r2SCAN meta-GGA predicts that the (010) face of InPd3Fe (Cmmm) has a specific surface energy of 1.0 J m⁻².